Simulation summary

| Formula | Case | Theory | Result |
|---|---|---|---|
| post-reactive complex in the gas-phase reaction of AlF3 with HBr to give AlBrF2 and HF | spin multiplicity 1 | ωB97X-D3(BJ) | length of the Al–F bond that is cleaved in the reaction 2.00 Å; Mayer bond order of the Al–F bond broken in the reaction 0.40; length of the H–Br bond that is cleaved in the reaction 3.87 Å; Mayer bond order of the H–Br bond broken in the reaction 0.00; r(Al–Br) for the bond made in the reaction 2.23 Å; aluminum-bromine bond order from Mayer analysis for the bond that the reaction forms 1.21 |
| gas-phase proton-transfer reaction AlF3 + PH3 → Al(PH2)F2 + HF | - | ωB97X-D3(BJ) | length of the first reactant's aluminum–fluorine bond undergoing reaction 1.64 Å; first-reactant Mayer bond order for the Al–F bond that undergoes reaction 1.15; Hirshfeld charge of Al in the first reactant 0.86 e; reacting H-P bond distance in reactant 2 1.42 Å; Mayer bond order in reactant 2 of the H–P bond involved in the reaction 0.98 |
| entrance-channel complex of the gas-phase AlF3 + CH3SH → Al(CH3S)F2 + HF protolysis | spin multiplicity 1 | ωB97X-D3(BJ) | length of the Al–F bond that is cleaved in the reaction 1.66 Å; Mayer bond order of the Al–F bond broken in the reaction 1.05; length of the H–S bond that is cleaved in the reaction 1.34 Å; Mayer bond order of the H–S bond broken in the reaction 0.94; r(Al–S) for the bond made in the reaction 2.40 Å; aluminum-sulfur bond order from Mayer analysis for the bond that the reaction forms 0.57 |